KNaSe in F-43m, (110) surface, 5.2 Å film / HSE06@PBE / theoretical E_g^dir: 2.808 eV
MgIn₃ in R3̄m, No. 166 / PBE / density of electronic states g(E) within roughly 0.4 eV on either side of the Fermi level: 0.428 states/eV per atom / max. Γ phonon freq. (computed cell): 153.6 cm⁻¹
AlGa₅N₆ (101̄0) surface in P31m, No. 157, 4.8 Å thick film / PBE / ⟨d_NN⟩: 1.876 Å / film thickness measured between the outermost atomic centers: 3.289 Å / separation of the closest pair of atoms: 1.854 Å
ZnGa₂S₄ in R3̄m, No. 166 / revPBE+D3(BJ) / directionally averaged hole effective mass (harmonic mean): 0.875 m₀
SnCSi in P3m1, (11-20) surface, 3.6 Å film / r2SCAN+rVV10 / EA: 4.01 eV
HP3-SiS₂ (110) surface, 9.5 Å thick film / PBE+D3 / ionization potential: 6.74 eV
Pt2Al3 in P-3m1, neutral Pt vacancy, 30-atom cell / PBE (remark: doubtful) / density of electronic states g(E) within roughly 0.4 eV on either side of the Fermi level: 0.225 states/eV per atom
RuCuAl₂ in Cmmm, No. 65, neutral antisite aluminum on the ruthenium sublattice (next to 8 Al, 3 Cu and 3 Ru), calculated in a cell of 32 atoms / PBEsol / density of electronic states g(E) within roughly 0.4 eV on either side of the Fermi level: 0.302 states/eV per atom
Ga₂GeTe (112̄0) surface in R3m, No. 160, 4.2 Å thick film / MACE-MPA-0 (machine-learned potential) / E_surf: 0.40 J m-2
Fe, (001) film, about 13 Å thick, with Ta for the outermost Fe / PBEsol / density of electronic states g(E) within roughly 0.2 eV on either side of the Fermi level: 1.058 states/eV per atom / degree of spin polarisation around E_F: 18.31 % / maximum local spin moment: 2.338 μ_B
SnSi2Ge3 in P3m1, neutral H interstitial, 48-atom cell, from the pure elements / r2SCAN / formation energy: 1.19 eV
Bi₂AlGaO₆ in R3, No. 146 / PBE / CBM effective mass: 0.52 m₀
GeSi₃O₈ in C2, No. 5 / rigid-ion Morse (force field) / average volume per atom: 14.5 A^3/atom
Mg₂HfTiO₆ in P4/mmm, No. 123 / MACE-MPA-0 (machine-learned potential) / isotropic shear modulus μ (Hill approximation): 71.64 GPa / modulus of elasticity (Hill average): 190.2 GPa / c11: 275.2 GPa / c12: 178.7 GPa / c13: 100.6 GPa / c33: 346.6 GPa
Al₃As₂Sb (010) surface in Imm2, No. 44, 12.4 Å thick film / revTPSS (remark: doubtful: it includes the strain energy of another functional's geometry) / E_surf: 0.75 J m-2
Mo₂S₃Te, free-standing 2D crystal / WC / theoretical bandgap: 1.47 eV